DFT results

r2SCAN run on 2H-YCuO2 [P63/mmc] finished: shear modulus G = 36 GPa, elastic modulus (E) = 100 GPa
r2SCAN run on NiAs-type CuSn [P63/mmc] finished: shear modulus G = 42 GPa, elastic modulus (E) = 108 GPa
r2SCAN+rVV10 run on Sr3Si2As4 [C2/c] finished: shear modulus G = 33 GPa, elastic modulus (E) = 81 GPa
r2SCAN run on Y3Ag [Pnma] finished: shear modulus G = 23 GPa, elastic modulus (E) = 58 GPa
r2SCAN+rVV10 run on Sc3As2S [Immm] finished: shear modulus G = 68 GPa, elastic modulus (E) = 166 GPa
r2SCAN run on Na3LiTeO5 [P-1] finished: shear modulus G = 43 GPa, elastic modulus (E) = 106 GPa
r2SCAN run on WRu4Ga3 [Im-3m] finished: shear modulus G = 100 GPa, elastic modulus (E) = 266 GPa
r2SCAN run on alpha-zinc metaphosphate finished: shear modulus G = 45 GPa, elastic modulus (E) = 116 GPa